Computed values

α-quartz SiO2, C-F pair (C_O–F_i), charge +1, atom: Si with 3 O at 1.59 to 1.60 Å and 1 C at 1.91 Å, 1.9 Å from the defect by r²SCAN → net Bader charge on Si in the ground state 3.16 e, Δq_Bader(Si) relative to the pristine bulk -0.07 e
4H-SiC, N-H pair (N_C–H_i), 4H structure, charge state 0, at the carbon site coordinated by 4 silicon atoms at 1.89 Å by r²SCAN → Si Bader charge averaged over 2 atoms located 1.4 Å from the center of the defect 2.76 e, C Bader charge averaged over 2 atoms located 2.5 Å from the center of the defect -2.70 e, C Bader charge averaged over 2 atoms located 2.6 Å from the center of the defect -2.72 e, Si Bader charge averaged over 2 atoms located 2.6 Å from the center of the defect 2.79 e, Bader charge on a single Si atom at 2.7 Å from the defect centre 2.73 e, Bader charge on a single Si atom at 2.8 Å from the defect centre 2.73 e
bare Si(111), with adatoms and rest atoms (2×2), surface Si atom (bonded to 3 Si, and to Hf of the adsorbate; 0.3 Å above the adsorbate-free surface's top heavy atom) beside reacted HfCl4 (split into Cl3Hf (on Si) and Cl (on Si)), coverage = 0.65/nm2 by r²SCAN on r²SCAN+rVV10 geometries (remark: the real surface's full reconstruction is left out; other products may be lower) → net Bader charge of the silicon atom in the ground state -0.06 e, Bader charge on Si in the core-hole state, including the charge of the hole -0.75 e
gaseous silanol (SiH3(OH)), Si atom (bonded to 3 H and O), molecule in isolation by r²SCAN on r²SCAN+rVV10 geometries → net Bader charge of the silicon atom in the ground state 2.80 e, Bader charge on Si in the core-hole state, including the charge of the hole 2.16 e
bare β-Si3N4(0001), surface Si atom (bonded to 3 N, and to C of the adsorbate; 0.3 Å below the adsorbate-free surface's top heavy atom; one of 2 alike) beside intact adsorbed aniline, coverage 0.67 per nm² by r²SCAN on r²SCAN+rVV10 geometries (remark: the surface is metastable, as it has a lower form) → net Bader charge of the silicon atom in the ground state 2.99 e, Bader charge on Si in the core-hole state, including the charge of the hole 2.71 e, max–min spread in initial-state Si 2p3/2 chemical shifts among like atoms 0.29 eV
fluorinated monoclinic HfO2(-111) surface (18.3 F/nm²), Si atom (bonded to 2 N and 2 C) of intact adsorbed SiMe2(NMe2)2, coverage = 0.76/nm2 by r²SCAN on r²SCAN+rVV10 geometries (remark: the surface is metastable, as it has a lower form; a bond of the surface opens) → net Bader charge of the silicon atom in the ground state 2.89 e, Bader charge on Si in the core-hole state, including the charge of the hole 2.28 e, change in adsorbate Bader electron population from the ground state to the core-hole state (overestimates electron transfer) 0.11
uncovered (111) face of CoSi2 with a terminal silicon–cobalt–silicon trilayer, surface Si atom (bonded to 3 Co and 3 Si, and to F of the adsorbate; 0.1 Å below the adsorbate-free surface's top heavy atom) beside adsorbed atomic F, coverage = 0.91/nm2 by r²SCAN on r²SCAN+rVV10 geometries → net Bader charge of the silicon atom in the ground state 1.18 e, Bader charge on Si in the core-hole state, including the charge of the hole 0.41 e
bare RuAl(110) surface, Si atom (bonded to 3 C and Cl) of intact adsorbed SiMe3Cl, coverage = 1.00/nm2 by r²SCAN on r²SCAN+rVV10 geometries (remark: at best metastable, as a reacted form is lower) → net Bader charge of the silicon atom in the ground state 2.79 e